DFT results

r2SCAN meta-GGA gives Al2FeB2 (P4/mbm) a magnetic moment of 0.07 μB/atom.
DFT (PBEsol) predicts that Cu4Pd3Mn (Immm) has a magnetic moment of 0.54 μB/atom.
r2SCAN meta-GGA gives Fe3Co4Pd3 (P3m1) a magnetic moment of 1.71 μB/atom.
r2SCAN meta-GGA gives Mn2La2BaO7 (Cmcm) a magnetic moment of 0.67 μB/atom.
HSE06 hybrid DFT gives V3TaTi2C4 (P-3m1) (at 8 gigapascals) a magnetic moment of 0.24 μB/atom.
SCAN+rVV10 predicts that AlRuCrHf (F-43m) (↑↑ spin arrangement) has a magnetic moment of 0.75 μB/atom.
DFT-LDA gives In2CoNi2 (P3m1) a magnetic moment of 0.25 μB/atom.
DFT (PBEsol) gives disodium hexafluoroiridate (P-31m) (at 10 gigapascals) a magnetic moment of 0.11 μB/atom.
TPSS predicts that AlFeGe (I4mm) has a magnetic moment of 0.33 μB/atom.
rVV10 gives V2SnHf2Te10 (P-3m1) a magnetic moment of 0.18 μB/atom.
PBEsol+SOC predicts that Cu5MnAs (P4/mmm) has a magnetic moment of 0.59 μB/atom.
DFT (PBEsol) gives V2ZnO4 (R3m) (AFM stacking of FM (11-20) layers) (remark: doubtful: a label or description may not fit the structure that was computed) a magnetic moment of 0.02 μB/atom.
r2SCAN meta-GGA predicts that an atomically thin sheet of iron(III) oxychloride (remark: not the ground state) has a magnetic moment of 1.67 μB/atom.
OFR2 predicts that NiPt2Co3 (P3m1) has a magnetic moment of 1.11 μB/atom.
DFT (PBEsol) predicts that TlPt6Cr (P4/mmm) has a magnetic moment of 0.29 μB/atom.
optB88-vdW gives VTaSSe3 (P3m1) a magnetic moment of 0.13 μB/atom.